DFT results

We ran r²SCAN+rVV10 on the reaction C6H18NSi2* + H2O → SiMe3(NHSiMe3) + OH* at a full inhibitor layer of hexamethyldisilazane (bound by SiMe3(NHSiMe3) → Si2C6H18N* + ½ H2; 2.0 per nm²) on clean (110) facet of W (1.48 nm² surface unit cell) (remark: some of the layer's molecules broke further as it was packed) and found that its zero-point energy difference between the transition state and the separated reactants is -0.04 eV.

We ran r2SCAN meta-GGA on a Zn atom (neighbours O at 1.93, 1.97, 2.03 and 2.08 Å; H at 1.72 Å; nearest metal In at 3.02 Å; 1.72 Å from the defect) at interstitial H (charge 0; as H on metal; nearest metals Zn at 1.7 Å, In at 1.9 Å, In at 3.4 Å, In at 3.5 Å and Zn at 3.6 Å) in amorphous indium gallium zinc oxide with an atomic ratio of In:Ga:Zn = 3:1:1 (remark: a learned potential made the glass; the structure isn't a minimum in HSE06; the isotropic part lacks core polarization; this form is never the stable one in HSE06) and found that its ⁶⁷Zn isotropic hf coupling is -61.8 MHz, its zinc-67 principal hyperfine parameter A of smallest magnitude is -42.6 MHz, its zinc-67 principal hyperfine parameter A of intermediate magnitude is -64.0 MHz and its ⁶⁷Zn HFC tensor principal value of greatest magnitude is -78.7 MHz.

We ran LAK on r²SCAN geometries on a Zn atom (bonded to 4 O; 3.58 Å from the defect) (the lower in coupling of 2 such) at interstitial H (charge -1; as H on metal; nearest metals Ga at 1.7 Å, In at 2.0 Å, In at 2.4 Å, In at 3.2 Å and Ga at 3.4 Å) in low-density amorphous InGaZnO4 (4.75 g/cm³) (remark: such values missed their lab check; a learned potential made the glass; usually not the lowest form at this charge) and found that its QCC C_Q for Zn-67 is 17.7 MHz.

When the reaction In-O + H2O → In-OH + H-O of one molecule with one In-O bond in amorphous In2O3 (at one 2.23 Å bond picked as typical, with the attacked In bonded to 6 O, and the leaving O to 4 In at angles of 101°, 103° and 114° to the bond) is calculated with transition-state theory on r²SCAN+rVV10 (remark: not checked against measurements; a learned potential made the glass; other bonds change too; the search is unsure in glasses with a metal; includes the molecule's move from another atom, where it may react more easily; rough, as the saddle's unstable mode wasn't resolved; no tunnelling or back reaction), the log10 of the first-order rate constant in s⁻¹ at 400 °C for a molecule adjacent to the bond is 2.7 and the log10 of the first-order rate constant in s⁻¹ at 900 °C for a molecule adjacent to the bond is 6.9.

When H_O (one H on an O site) in amorphous In-Ga-Zn oxide with In:Ga:Zn = 2:1:3 (site-averaged) is calculated with DD-PBE0 + transition-state theory with r²SCAN prefactors (remark: a learned potential made the glass; not checked against measurements; in r2SCAN it would probably ionise first at some sites), the log10 rate constant (s⁻¹) at 100 °C for transfer of H from metal to oxygen forming OH, lowest-barrier path, charge state +1 is -3.7, the log10 rate constant (s⁻¹) at 250 °C for transfer of H from metal to oxygen forming OH, lowest-barrier path, charge state +1 is 1.0 and the log10 rate constant (s⁻¹) at 400 °C for transfer of H from metal to oxygen forming OH, lowest-barrier path, charge state +1 is 3.8.

We ran PBE0-D3(BJ) on the gas-phase reaction [InEt3]2 → 2 InEt3 (remark: the dimer is a loose pair) and found that its dissociation enthalpy (T = 298 K) is 43.6 kJ mol⁻¹ and its ΔS(298 K, 1 bar) for the reaction is 218 J/(mol K).

We ran HSE06 hybrid DFT on a regular As-As bond near the Al2O3/As-terminated In0.5Ga0.5As(001) interface (1.2 Å into the In0.5Ga0.5As from interface 1, the upper As-terminated (001) face of In0.5Ga0.5As against Al2O3, at a site bonded to 1 As + 1 Ga + 1 In) (remark: one site in one model; this method missed its lab check) and found that its Fermi contact coupling of 75As at the atom carrying the most spin, charge state +1 is 99.3 MHz.

We ran DFT (PBEsol) on the symmetric Σ17 (334) [1-10] tilt boundary in body-centered cubic tantalum (remark: not checked against measurements; a lower structure may exist; may depend on the cell's size) and found that its separation work is 4.62 J m-2.

When the (Vac_O + S_O) complex in α-quartz silicon dioxide (P3221) (spin-polarized, total moment 1 μB at charge state +1 and 0 μB at charge state 0, not the lowest-energy structure but a metastable one at charge state +1) is calculated with r2SCAN meta-GGA (remark: one charge is never the lowest (negative U); such values missed their lab check), the emission bandwidth at 0 K for electron capture by a center of charge +1 is 0.62 eV.

When the gas-phase reaction TaBr5 + SiH4 → TaHBr4 + SiH3Br is calculated with ωB97M(2)//PBE0-D3(BJ) (remark: not checked against measurements), the ΔH^‡ at 298 K for one step, referenced to isolated reactants is 71.1 kJ mol⁻¹.

When one Ta-for-Si substitution 4.6 Å deep in NiSi2(111) with Si termination is calculated with r²SCAN+rVV10 on rescaled rev-vdW-DF2 geometries (remark: the same calculation in rev-vdW-DF2 missed its lab check on pure metals), the E_f(Ta_Si) with respect to solid Ta and Si is 1.01 eV.

We ran DFT (PBEsol) on randomly distributed substitutional Sc on Al sites in Al3Sc (scandium trialuminide) (Pm-3m) (c = 5.8/100 per lattice site, or 8% relative to Al sites only) and found that its RMS atomic displacement from lattice sites is 0.06 angstrom and its largest principal strain against the perfect crystal at equal volume (in any cell, uncertain by up to 2 points) is 0.1 %.